Computed values

We ran r2SCAN on SrRh2PdGa4 (space group R-3m, rhombohedral) and found that its partial DOS of Sr 4d states at E_F per eV and Sr atom is 0.42, its partial DOS of Rh 4d states at E_F per eV and Rh atom is 0.54, its partial DOS of Pd 4d states at E_F per eV and Pd atom is 0.21, its partial DOS of Ga 4s states at E_F per eV and Ga atom is 0.039 and its partial DOS of Ga 4p states at E_F per eV and Ga atom is 0.33.
When CaYBi (space group I4/mmm, tetragonal) is calculated with r²SCAN+rVV10, the calculated energy band gap is 0.00 eV.
We ran r2SCAN on Zn3MnSe4 (space group P-43m, cubic) and found that its shortest Zn–Se distance is 2.46 Å and its shortest Mn–Se distance is 2.52 Å.
We ran r²SCAN+U shifted to the HSE06 gap on KCoAsO4 (space group R-3, rhombohedral) and found that its long-wavelength index of refraction is 1.71, its high-frequency dielectric constant ε_∞ is 2.91, its real refractive index (589 nm) is 1.73, its optical birefringence (λ → ∞) is 0.017, its birefringence Δn at 589 nm is 0.021 and its reciprocal dispersive power is 38.